Computed values

SCAN+rVV10 gives NbWMo (space group Cmme) (at 16 GPa) (remark: doubtful: it includes the strain energy of another functional's geometry) a ΔH relative to C2/m of 15.48 meV atom⁻¹.